{"compound": "ZrRuAuZn", "space_group": "I-4m2", "method": "AM05", "formation energy per atom [eV atom⁻¹]": -0.37}
{"compound": "4H-SiC", "space_group": "P63mc", "system": "-0.5% biaxial strain in the (11-20) plane", "method": "PBEsol", "strain energy per atom [meV per atom]": 1.129, "average in-plane stress (tensile positive) [GPa]": -2.775}
{"compound": "Ru-Ag-Ni compound Ru₂AgNi", "space_group": "P4mm, no. 99", "method": "RPA@r²SCAN", "formation energy per atom [eV atom⁻¹]": 0.28}
{"compound": "CoInO4", "space_group": "P21/c", "method": "rMS-RPBEl", "remark": "doubtful: it includes the strain energy of another functional's geometry", "formation energy per atom [eV atom⁻¹]": -0.77}